Compound; Space group; System; Method; Calculated E_gap [eV]
rhombohedral Si5GeSn4; R3m; at 2 GPa; rev-vdW-DF2; 0.0